Computed values

* honeycomb IrNa2O3: DFT (r2SCAN) D_calc 7.03 g/cm^3, energy above the lowest-energy combination of other phases 8 meV atom⁻¹, cohesive energy 4.34 eV per atom, DOS at E_F 0.11 per eV per atom
* Fe-Co compound FeCo5 [Cmmm], (151) face: DFT (r2SCAN) electron work function 4.7 eV
* Rb2S3 (rubidium sulfide) [Cmc2_1], (110) face: the study of adsorption in HSE06 (starting from r²SCAN+rVV10's structures) H adsorption energy (HSE06) 0.28 eV
* In2GeSe [I-42d]: DFT (r2SCAN) r2SCAN electronic dielectric constant 12.81
* Ba-Pt-Tl compound Ba3Pt8Tl [R3m]: DFT (PBEsol) bulk modulus B 133 GPa
* Fe9Al15O32 (iron aluminum oxide) [C2/m]: DFT (r2SCAN) (remark: the magnetic order is undecided) largest atomic magnetic moment 3.48 μ_B, net magnetization 0.00 T, FM stabilisation energy against the most favourable competing order -29 meV per magnetic atom
* VBe7Sn8Sb16 [P1]: DFT (r2SCAN) E_f 0.0 eV per atom
* Nb2Te3 [P21/m]: r²SCAN+rVV10 net magnetization 0.0 Bohr magnetons per atom